DFT results

pristine GaAs(001) c(4×4)β, neutral O atom on As's site, A = 1.28 nm² per surface cell
functional: rev-vdW-DF2//r²SCAN+rVV10
remark: r2SCAN+rVV10 missed its lab check; includes a rearrangement of the surface; the dopant has lost some of that site's bonds
layer-8-to-surface segregation energy, negative if favored: 0.32 eV
segregation energy from the eighth atomic layer to the second atomic layer (a fourfold site next to two anions) (negative if favourable): -0.42 eV
segregation energy from the eighth atomic layer to the second atomic layer (a threefold site next to one anion) (negative if favourable): -0.81 eV
layer-8-to-layer-6 segregation energy, negative if favored: -0.07 eV